[PBE+D3(BJ)] Ta3SeI7 [P63mc], at 2 GPa: cell volume per atom = 28 Å3/atom